Calculated properties

BEEF-vdW on rev-vdW-DF2 geometries run on bare tetragonal SrTiO3(001), SrO-ended, ordered monolayer of the sulfonic acid C8H18O3S (R-SO3H → RSO3* + H*, R = octyl, H* on a surface anion) (remark: not checked against measurements; a small difference, which magnifies errors) finished: ΔE per added molecule (2.20 → 3.30 molecules/nm², ΔE < 0 favorable) = -3.1 eV, ΔE per added molecule (3.30 → 4.95 molecules/nm², ΔE < 0 favorable) = -1.4 eV
rev-vdW-DF2 run on clean Ni(111), ordered monolayer of the thiol C12H26S (R-SH → RS* + ½ H2, R = dodecyl) (remark: not checked against measurements; a small difference, which magnifies errors) finished: ΔE per added molecule (3.85 → 4.81 molecules/nm², ΔE < 0 favorable) = -2.5 eV